Calculated properties

With PBEsol, we obtain for Fe2Co2PtNi (#38) ((010)-plane biaxial strain: +2.4%, cell clamped out of plane) a calculated band gap of 0.00 eV. With mBJ, we obtain for KNaH4N2 (#6) (at p = 1.5 GPa) a calculated band gap of 4.84 eV.